Zr5Si3 deposited on Si (110), with interfacial Y | r2SCAN with HSE06 band edges (remark: this method failed its lab check) | electron injection barrier: 0.12 eV | hole injection barrier: 1.00 eV
Ti deposited on 3C-SiC (100) | r2SCAN meta-GGA | interface energy E_int: 0.36 J/m2
crystalline NbVN2/amorphous HfO2, with 2 interfacial O atoms per nm² | r2SCAN meta-GGA (remark: a learned potential made the glass) | metal work function after separation from the dielectric: 4.587 eV | unrelaxed W_sep: 3.283 J/m2
LaPd3 (111)/RbLuO2 (0001) interface | r2SCAN+rVV10 with HSE06 band edges (remark: this method failed a lab check: a barrier's change between two metals on one substrate) | electron injection barrier: 4.41 eV | hole injection barrier: 0.76 eV
PbSe (100)/tetragonal GeO2 (100) | r2SCAN+rVV10 | work of interfacial separation: 0.44 J/m2 | shortest interatomic distance across the interface: 2.74 angstrom | interface dipole potential step ΔV: -0.93 eV
junction between LaSc0.75Al0.25O3 and PbTiO3, (001) orientation, at the in-plane lattice constant of SrTiO3 | a dielectric-dependent hybrid + SOC | valence band offset (first layer relative to the second layer): -0.990 eV | theoretical band gap of the first layer: 6.288 eV | theoretical band gap of the second layer: 2.410 eV
amorphous Y0.6Er0.4O1.5/SiGe insulator-semiconductor interface | r2SCAN with hybrid band edges (remark: a learned potential made the glass; this method failed its lab check; 4f levels left out) | conduction band offset (insulator relative to the semiconductor): 1.859 eV | valence band offset (semiconductor relative to the insulator): 2.867 eV
Pd (001) on orthorhombic perovskite-structured LaScO3 (100) | r2SCAN+rVV10 | equilibrium interfacial distance d0: 1.76 angstrom
CuAlTe2 (110)/CdSnP2 (110) heterojunction | r2SCAN+rVV10 with dielectric-dependent hybrid r2SCAN band edges (remark: not checked against measurements) | valence band offset (film relative to the substrate): 0.31 eV | conduction band offset (film relative to the substrate): 1.26 eV
HfSi deposited on InAlAs2 (110) | r2SCAN meta-GGA | interface energy E_int: 1.07 J/m2
Se (10-10)/Al5C3N (0001) heterojunction | r2SCAN+rVV10 with HSE06 band edges | valence band offset (film relative to the substrate): -0.33 eV | conduction band offset (film relative to the substrate): -1.05 eV
TiCu2Al deposited on β-Ga2O3 (100) | r2SCAN with HSE06 band edges (remark: this method failed its lab check) | electron injection barrier: 0.08 eV | hole injection barrier: 4.10 eV
R-3 CaSnO3(10-14) on P-4m2 InGaP2(112) [zincblende (110)] | r2SCAN+rVV10 with HSE06 band edges | valence band offset (film relative to the substrate): -2.87 eV | conduction band offset (film relative to the substrate): 0.15 eV
P63/mmc Zr(0001) on P63mc CdSe(0001)A | r2SCAN+rVV10 with HSE06 band edges (remark: this method failed a lab check: a barrier's change between two metals on one substrate) | electron injection barrier: -0.33 eV | hole injection barrier: 1.79 eV
P63/mmc Zr(0001) on R-3m RbPrSe2(0001) | r2SCAN+rVV10 | shortest interatomic distance across the interface: 3.94 angstrom | interface dipole potential step ΔV: 2.13 eV
F-43m GaSb(111)A on P-3c1 Mg4Nb2O9(0001) | r2SCAN+rVV10 with HSE06 band edges | valence band offset (film relative to the substrate): 4.13 eV | conduction band offset (film relative to the substrate): -0.50 eV